Simulation summary

amorphous SiO$_{2}$ with a surface OH density of 4.1 nm⁻², band of the Si-O stretch of OH bonded to Si (3 modes per cell) at the reacting site before the step O-H* + O-Hf(OH)3* → (O)2Hf(OH)2* + H2O (earlier: HfCl4 binds at O-H and loses Cl as HCl, then H2O replaces the grafted group's Cl with OH, releasing HCl (three times)), slab model with a cell area of 1.5 nm² by rev-vdW-DF2 (remark: one small patch, and a learned potential made the glass) → mean length of the bonds involved in the stretch 1.620 angstrom